Computed values

When Al3Zr (I4/mmm) (D023 structure) is calculated with GGA-PBEsol (remark: not checked against measurements), the Schottky defect formation energy per formula unit (defects far apart) is 6.45 eV, the antisite pair formation energy (defects far apart) is 3.46 eV, the Al Frenkel pair formation energy (defects far apart) is 3.99 eV and the Zr Frenkel pair formation energy (defects far apart) is 5.52 eV.